First-principles data

vanadium(II) oxide (VO) in #189
functional: LDA
density of states within about 0.2 eV of the Fermi energy: 1.216 states/eV per atom
maximum atom-resolved spin moment: 0.000 μ_B

AgIn3N2Se2 in #115
functional: r²SCAN
formation energy: -0.2 eV/atom